Computed values

Formula  Case  Method  Closest H(ads)–Mo(surf) contact [angstrom]
H atom adsorbed on Mo(110) at a CH2CHCH2 precoverage of 1.8 nm⁻²  simulation cell of 1.12 nm² in the surface plane  rev-vdW-DF2  1.94